First-principles data

According to HSE06, CsYCdI6 [P312] has a formation energy of -1.42 eV/atom.